Within r²SCAN, CaTl$_2$I$_4$ (C2/m, no. 12) is found to have a reciprocal of the direction-averaged inverse hole effective mass of 0.523 mₑ.
Within HSE, the neutral point defect V$_\text{Sn}$ (site 2 of 4) in SnGeSe$_2$ (Cm, no. 8) (periodic cell with 48 atoms) (remark: doubtful: the cells may differ in a second way, such as a distortion that only some of them made, so their differences needn't come from the stated change) is found to have a calculated largest eigenvalue gap in the neighborhood of the Fermi level of 0.233 eV.
Within SOGGA, the neutral point defect V$_\text{Mg}$ (site 2 of 3) in Mg$_5$Pt$_3$ (P$\bar{1}$, no. 2) (periodic cell with 32 atoms) is found to have an electronic DOS in a window of about ±0.4 eV centered on the Fermi energy of 0.346 states/eV per atom.
The point defect Au$_\text{In}$ (11-fold site) in Pt$_2$In$_3$ (P$\bar{3}$m1, no. 164) (1/18 substitution) was studied in r²SCAN, where its a-axis length equals 4.562 Å, its c equals 5.561 Å, its mean dopant–neighbour distance over the 11 closest atoms equals 2.997 Å and its ΔV/V (per-atom volumes) equals -0.361 %.
Within r²SCAN+rVV10, the point defect Pb$_\text{Ti}$ in TiBrI$_2$ (Amm2, no. 38) (1/8 substitution) is found to have a calculated largest eigenvalue gap in the neighborhood of the Fermi level of 0.407 eV and a calculated energy gap between occupied and unoccupied states of 0.407 eV.
Within SOGGA, the (110) face of Tl$_2$Cu$_2$SnSe$_4$ (Fmm2, no. 42) (16.0 Å slab) (remark: doubtful: the cells may differ in a second way, such as a distortion that only some of them made, so their differences needn't come from the stated change) is found to have an electron affinity χ of 4.4 eV.
cobalt metastannate (R$\bar{3}$, no. 148) was studied in PBEsol+U, where its total magnetic moment per atom equals 0.6 μB per atom.
CoPtAl$_2$ (P4/mmm, no. 123) was studied in PET-OMat-S (machine-learned potential), where its mean atomic volume equals 13 Å3/atom.
A 2D sheet of TeP$_2$O$_6$F$_2$ (P$\bar{3}$, no. 147) (thickness 1 layer) was studied in PBEsol+D3(BJ) (remark: doubtful: it includes the strain energy of another functional's geometry), where its E$_f$ equals -2.0 eV/atom.
The point defect Cr$_\text{W}$ (site 2 of 3) in W$_3$MoSe$_3$Te$_5$ (Cm, no. 8) (1/6 substitution) was studied in HSE, where its calculated largest eigenvalue gap in the neighborhood of the Fermi level equals 1.119 eV and its calculated energy gap between occupied and unoccupied states equals 1.119 eV.
Within r²SCAN+SOC, the (100) face of Cu$_3$Sn (I4/mmm, no. 139) (3.8 Å slab) (remark: doubtful) is found to have an electronic DOS in a window of about ±0.2 eV centered on the Fermi energy of 0.414 states/eV per atom.
Cs2Sn2O3 (R-3m) was studied in AM05 (remark: doubtful), where its ε$_∞$ (isotropic average) equals 4.883 and its long-wavelength index of refraction (isotropic average) equals 2.210.
bct Sn (I4/mmm) was studied in WC, where its electronic DOS in a window of about ±0.2 eV centered on the Fermi energy equals 0.531 states/eV per atom and its mean Fermi velocity ⟨v$_F$⟩ equals 15.09 10⁵ m/s.
Within mBEEF, ZrTaC (P2/m, no. 10) is found to have an electronic DOS in a window of about ±0.4 eV centered on the Fermi energy of 0.614 states/eV per atom.
Within GW (G₀W₀@r²SCAN), the (110) surface of LiAlO2 (I41/amd) (6.9 Å film) (remark: doubtful) is found to have a calculated band gap of 6.4 eV.
Within MACE-MPA-0 (machine-learned potential), the (11-20) surface of CaGeSeO6 (P312) (4.9 Å film) is found to have a surface energy γ of 0.7 J/m2.